We ran r2SCAN+rVV10 on Tl2NdBiS4 (P2/m) and found that its effective mass of electrons at an angle of 2° to [101] is 0.19 m_0, its electron effective mass along b is 0.21 m_0 and its effective mass of electrons at an angle of 7° to [10−1] is 0.81 m_0.

When ZrVSn (I4/mmm) is calculated with DFT-r2SCAN, the V-site μ_spin magnitude (incl. SOC) is 1.88 Bohr magnetons.

When Li₂Mo₄O₁₃ (P-1) is calculated with DFT-r2SCAN, the average Bader charge of Li is 0.92 e, the average Bader charge of Mo is 2.79 e and the average Bader charge of O is -1.00 e.

We ran r2SCAN+rVV10 on C₂₈H₂₀CuN₆O₈S₂ (P-1) and found that its CBM effective mass is 47.00 m_0.